Compound  Theory  Remark  dTS(ad–Al), shortest, lowest-barrier hop [Å]  Elevation above the unadsorbed surface's outermost atom at the activated state of the easiest hop [Å]  abs(ms) of the adatom from Hirshfeld partitioning, saddle point of the lowest-barrier hop [Bohr magnetons]
isolated W adatom on Al(111)  r2SCAN+rVV10  functionals disagree on its spin  2.40  1.59  1.98